First-principles data

At the RPBE level, one Mo adatom on 0.25 ML N/Cu(111) (remark: the same calculation in r2SCAN+rVV10 missed its lab check on metal adatoms; the adatom is metastable, as it's lower once it enters or rearranges the surface; the added element's arrangement is assumed) shows an adsorption energy referenced to the isolated gas-phase atom (negative if bound) of -7.833 eV.
According to RPBE, a single Ru adatom on two layers of pseudomorphic Au on Ru(0001) (remark: the same calculation in r2SCAN+rVV10 missed its lab check on metal adatoms; the adatom is metastable, as it's lower once it enters or rearranges the surface; the added element's arrangement is assumed) has an adsorption energy referenced to the isolated gas-phase atom (negative if bound) of -3.171 eV.